clean cubic TaN(100) in a distorted geometry, N atom (bonded to 2 H, and to 2 Ta of the surface) of intact adsorbed NH2, surface coverage 0.65 nm⁻² by r²SCAN ΔSCF on r²SCAN+rVV10 geometries (remark: not checked against measurements; the thin slab distorts; the surface is metastable, as it has a lower form; the slab is probably too thin, so it may be 0.4 eV off) → shift in N 1s core ionisation energy (binding energy plus adsorbate-free surface work function) relative to nitrogen attached to 3 H in NH3 gas -3.64 eV, initial-state N 1s binding energy shift (vs. N bound to 3 H in gaseous NH3, work function of the adsorbate-free surface added) 0.41 eV, core-hole relaxation component of the nitrogen 1s binding energy shift relative to N bonded to 3 H in an isolated NH3 molecule, vacuum-aligned by adding the work function of the adsorbate-free slab -4.05 eV
am-Ga2O3, Ga atom (neighbours O at 1.84, 1.87 and 1.90 Å; nearest metal Ga at 3.07 Å; 1.71 Å from the defect) with the most spin in its sphere at an O vacancy holding one H (charge 0; as H on metal; the missing O was bonded to 3 Ga; nearest metals Ga at 1.7 Å, Ga at 1.9 Å, Ga at 2.5 Å, Ga at 3.3 Å and Ga at 3.3 Å) by DFT (r2SCAN) (remark: a learned potential made the glass; this form is never the stable one in HSE06) → N_s↑ − N_s↓ in the atom's PAW sphere 0.201 electrons, n_p↑ − n_p↓ within the atomic PAW sphere 0.145 electrons, d contribution to the atomic spin moment inside the PAW sphere -0.004 electrons
Hf0.5Zr0.5O2:Ti (Pca2₁, Ti on 6.25% of cation sites), ε_biax = +3%, (001) film, one Hf15Zr15Ti2O64 SQS, monodomain, axes: 1 long, 3 along P (P = 0 in fluorite) by DFT-PBEsol (remark: not checked against measurements) → elastic constant C11 100 GPa, elastic constant C22 318 GPa, elastic constant C33 317 GPa, elastic constant C23 95 GPa, elastic constant C13 28 GPa, elastic constant C12 7 GPa
monoclinic HfO2 [P21/c], As on O's site, on the O site with 3 Hf neighbours at a mean 2.08 Å, net spin 0 μB at charge +3 and 1 μB at charge +2, in a metastable form at charge +3 by HISS (remark: it has rearranged away from the named sites; one charge is never the lowest (negative U); such barriers missed their lab check, and real ones can be far lower) → ΔE_b for electron capture, q = +3 (classical, from potential energy curves along the configuration coordinate) 1.21 eV, Marcus barrier for electron capture in charge state +3 0.36 eV
GeS2 in non-crystalline form, one H2 molecule by r²SCAN+rVV10 (remark: not checked against measurements; a learned potential made the glass) → energy of solution at the energetically preferred site (w.r.t. the free gas, negative means bound, median of 5 model cells) -0.10 eV, incorporation energy with zero-point correction at the most stable site (from the free gas, negative if exothermic, median over 5 cells) -0.05 eV
the gas-phase reaction AsF3 + H2O → AsF2(OH) + HF by ωB97M-V//PBE0-D3(BJ) (remark: not checked against measurements; the barrier from the reactants' complex may be much higher) → enthalpy of activation at 298 K (one step, relative to separated reactants) 71.3 kJ mol⁻¹, G_TS − ΣG(separated reactants) at 298 K and 1 bar, one step 114 kJ mol⁻¹, G_TS − ΣG(separated reactants) at 500 K and 1 bar, one step 144 kJ mol⁻¹, G_TS − ΣG(separated reactants) at 700 K and 1 bar, one step 173 kJ mol⁻¹
gaseous ReO⁺, cation of: rhenium monoxide by ωB97M-V//ωB97X-D3(BJ) (remark: a ground state's spin is unsure) → spin degeneracy of the electronic ground state 5
am-InGaZnO4, In atom (neighbours O at 2.09, 2.11, 2.12, 2.13 and 2.15 Å; nearest metal Ga at 2.93 Å; 2.5 Å from the defect) at an O vacancy (charge +1; the missing O was bonded to 1 In, 1 Ga and 2 Zn; nearest metals Ga at 1.9 Å, Zn at 2.0 Å, In at 2.5 Å, Zn at 2.6 Å and Zn at 3.3 Å) by DFT (r2SCAN) (remark: a learned potential made the glass; it may ionize in a larger cell; this form is never the stable one in HSE06) → N_s↑ − N_s↓ in the atom's PAW sphere 0.007 electrons, n_p↑ − n_p↓ within the atomic PAW sphere 0.003 electrons, d contribution to the atomic spin moment inside the PAW sphere 0.002 electrons
adsorbed NH2 on the Co/Si-terminated (100) surface of CoSi, A = 1.17 nm² by rev-vdW-DF2 (remark: not checked against measurements) → mean formation energy per adsorbate at 0.9 per nm², against NH3(g) and H2(g) -0.94 eV, mean formation energy per adsorbate at 3.4 per nm², against NH3(g) and H2(g) -0.84 eV, mean formation energy per adsorbate at 5.1 per nm², against NH3(g) and H2(g) -0.77 eV, mean formation energy per adsorbate at 6.8 per nm², against NH3(g) and H2(g) -0.56 eV
one W adatom on strained Cu(100) (ε_xx = ε_yy = +3%) by r²SCAN+rVV10 (remark: the adatom is metastable, as it's lower once it enters or rearranges the surface; functionals disagree on its spin) → exchange-reaction energy with a surface atom -1.326 eV
bare W(110) surface, reaction WCl5 → WCl4* + Cl* at a full inhibitor layer of (dimethylamino)trimethylsilane (bound by SiMe3(NMe2) → SiC5H14N* + ½ H2; 2.0 per nm²), less one molecule per cell,, 1.48 nm² slab cell, gas phase at 10 Pa by transition-state theory on r²SCAN+rVV10 (remark: not checked against measurements; from a constrained structure, not a true saddle; with estimated vibrations) → Arrhenius activation energy of the reaction from the adsorbed state at 400 °C 0.19 eV, lg(A/s⁻¹) for the forward reaction of the adsorbed reactant, T = 400 °C 13.2, log10 of the rate constant from the adsorbed state in s⁻¹ at 400 °C 11.8, log₁₀ of the forward reaction rate per surface site (s⁻¹) at 400 °C, back reaction ignored 4.0
one In atom on free-standing monolayer 1H-WSe2 with two neighbouring Se vacancies in the upper face by HSE06+rVV10 on r²SCAN+rVV10 geometries (remark: not checked against measurements) → out-of-plane diffusion barrier across the sheet from the top side, from the landing site 4.70 eV, permeation barrier through the sheet from the lower side, relative to the adsorption site where the atom lands 3.85 eV
gaseous V(OiPr)2, name: diisopropoxovanadium by binary-encounter-Bethe (BEB) theory on Hartree-Fock orbitals with an ωB97M-V threshold (remark: not checked against measurements; Hartree-Fock's electronic state may differ from DFT's) → maximum total electron-impact ionization cross section 22.2 Å², electron energy at the peak of the ionisation cross section 82 eV
gaseous PtO(OH)⁺, singlet, cation of: hydroxooxoplatinum by B2GP-PLYP-D3(BJ)//ωB97X-D3(BJ) (remark: the triplet is spin-contaminated, so the true gap may differ much) → triplet energy relative to the singlet (without ZPE) 1.54 eV
single Ni atom adsorbed at a close-packed step of Mo(110) by transition-state theory on PBEsol with r²SCAN+rVV10's prefactor (remark: the same calculation in r2SCAN+rVV10 missed its lab check on barriers) → hopping rate per path along the step edge, at its foot, at 25 °C 8200 s⁻¹, hopping rate per path along the step edge, at its foot, at 100 °C 450000 s⁻¹, hopping rate per path along the step edge, at its foot, at 250 °C 4.4e+07 s⁻¹, hopping rate per path along the step edge, at its foot, at 400 °C 5.5e+08 s⁻¹
amorphous In-Ga oxide (In:Ga = 3:1), mean spectrum of 8 random O atoms, defect-free, quenched sample 1, 1 eV broadening, energy scale calibrated to ZnO's measured peak by LAK with a full core hole on r²SCAN geometries (remark: not checked against measurements; a learned potential made the glass) → σ_peak (O K-edge absorption, 1st of 2 peaks) 0.94 Mb, O K-edge XAS intensity at the top of peak 2 of 2 (as a cross section) 0.71 Mb
β-Ga2O3:F (C2/m, [F] = 9.5×10²⁰ cm⁻³, on 1.67% of O sites), periodically repeated neutral dopants, site with 3 Ga neighbors (1 tetrahedrally coordinated), r2SCAN lattice constants of the pristine host, site symmetry m, no SOC by HSE06 on r²SCAN geometries (remark: not checked against measurements; another form is close in energy, and other methods may prefer it) → ε_F − ε_c 1.062 eV
monoclinic ZrO2 (P21/c) with 6.25% of its metal sites occupied by Ge and 3.12% of its O sites empty, the vacancies being uncompensated, fully relaxed, single Zr30Ge2O62 SQS by r²SCAN+rVV10 (remark: not checked against measurements) → bulk modulus (Voigt–Reuss–Hill average) 174 GPa, Hill-averaged shear modulus 85 GPa
F occupying the oxygen site in amorphous 1:2:1 In-Ga-Zn oxide, O site originally coordinated by two Ga (1.95, 1.98 Å), Zn (2.03 Å) and In (2.16 Å), E_F at the CBM, referenced to ½F2 and ½O2 by HSE06 (relaxed in HSE06) (remark: a learned potential made the glass; not checked against measurements; one site in one model; the ion has left its site, so it's more like an interstitial near a neutral vacancy) → energy of formation for charge state -1 0.63 eV
CoAl [Pm-3m] by DFT-PBEsol → unit-cell edge length a 2.824 Å [experiment: a = 2.854 Å (β)]
bare W(110) versus amorphous SiO2 with 4.1 OH per nm², initial uptake of (cyclopentadienyl)tris(dimethylamido)hafnium after the inhibitor bis(dimethylamino)dimethylsilane (100 Pa; a full layer wherever it stays), precursor at 10 Pa by transition-state theory on optB88-vdW//r²SCAN+rVV10 (no better than guessing on published processes) (remark: r2SCAN+rVV10 missed its lab check on sticking probabilities; first steps on ideal surfaces, not a film's selectivity; one patch of a glass that a learned potential made; the slab has a lower form; this approach missed its lab check on selectivity; uptake on SiO2 is rough; uptake on W(110) is rough) → log10 of the relative uptake rate on W(110) versus SiO2 at 150 °C -11.4, log10 of the relative uptake rate on W(110) versus SiO2 at 250 °C -9.5, log10 of the relative uptake rate on W(110) versus SiO2 at 350 °C -8.2
amorphous Al2O3 with 7.2 OH per nm², reaction O-H* + GaMe3 → O-GaMe2* + CH4 (GaMe3 = trimethylgallium) at a full inhibitor layer of aniline (bound by aniline + OH* → C6H6N* + H2O; 4.5 per nm²), less one molecule per cell,, 1.11 nm² cell by optB88-vdW//r²SCAN+rVV10 (remark: not checked against measurements; a higher saddle may lie on the way; one patch of a glass that a learned potential made; the slab has a lower form) → saddle-point energy relative to the isolated reactants 0.32 eV, ΔE‡ (from the adsorbed state) 1.34 eV, ΔE_TS, inhibited minus uninhibited surface, each at its best site 1.17 eV
α-Si3N4, Mn interstitial by hybrid DFT (HSE06) (remark: a lower state may be missing; this method missed its lab check on levels) → full width at half maximum of the emission band at room temperature for hole capture at charge +1 0.59 eV
polar orthorhombic (Pca21) Hf0.5Zr0.5O2 with Mg on 6.25% of the cation sites and compensating vacancies on 3.12% of the O sites, (111) film at 0% biaxial strain, one quasi-random Hf15Zr15Mg2O62 cell, single domain, axis 1 the long one and 3 along the polarization as counted from fluorite by r²SCAN+rVV10 (remark: not checked against measurements) → piezoelectric constant e33 -0.91 C m⁻², piezoelectric constant e31 -0.69 C m⁻², piezoelectric constant e32 -1.17 C m⁻², piezoelectric constant e15 -0.01 C m⁻², piezoelectric constant e24 0.70 C m⁻²
two-atom system of uncharged Ca and Zr in free space, lowest-energy electronic solution found, head-on encounter, energy as E_CM by scalar-relativistic Hartree-Fock (remark: not checked against measurements) → r_min(E = 1000 eV) 0.565 Å, r_min(E = 3000 eV) 0.3867 Å
gaseous Fe(OAc)2, name: bis(acetato)iron by ωB97M-V//ωB97X-D3(BJ) → Fe 3d character of the orbital vacated on vertical ionization 94 %, O 2p character of the orbital vacated on vertical ionization 4 %, root-mean-square orbital radius r_rms of the electron removed by vertical ionization 0.9 Å
polar orthorhombic (Pca21) HfO2 with Te on 3.12% of the cation sites, stress-free, one quasi-random Hf31TeO64 cell, uniform polarization reversal through the tetragonal structure by DFT (LDA) (remark: not checked against measurements) → energy barrier for polarization reversal 82.5 meV per formula unit, energy offset of the reversed-polarization state from the starting state, without dopant migration 0.1 meV per formula unit, switched charge density along c divided by two (P_s) 54.8 μC cm⁻²
Ru [P63/mmc], open step edge parallel to [1-100] between (0001) terraces, average of the two alternating single-layer steps on the unreconstructed stepped (11-26) surface with 4.0 Å wide terraces by DFT-PBEsol (remark: such dipoles came out smaller than the few measured ones) → step dipole moment per repeat unit (positive when it reduces the work function) 0.360 D
zinc-blende GaAs, Ga-site vacancy adjacent to a H interstitial, charge -1, spin 1/2, about Cs symmetry, nucleus: As with 4 Ga at 2.45 to 2.47 Å, 4.15 Å from the atom with the most spin, mean of 2 alike by DD-PBE0 on HSE06 geometries (remark: probably depends on the cell's size) → Voronoi atomic spin population ρ 0.022 electrons
gaseous BMe(NEt2), name: (diethylamido)(methyl)boron by PBE0-D3(BJ)//ωB97X-D3(BJ) (remark: not checked against measurements; more diffuse functions might bind the anion more; the ion is at best metastable) → AEA -0.25 eV, first VDE of the corresponding monoanion -0.02 eV
gas-phase dissociative ionization e⁻ + SiH3(OMe) → SiH2(OMe) + H⁺ + 2 e⁻ by CCSD(T)//ωB97X-D3(BJ) (remark: not checked against measurements) → 0 K thermochemical threshold energy 17.54 eV
bare Pt(111), one impact of a neutral 14.3 eV Xe atom, incident at 45° from the normal, on a line that passes 1.40 Å from Pt at the top and 1.12 Å from Pt at the top, slab at 0 K by RPBE molecular dynamics (remark: not checked against measurements; one trajectory, not a mean) → maximum penetration depth of Xe below the topmost surface atom (negative if above it) -1.55 Å, greatest recoil energy of any of the slab's atoms 2.52 eV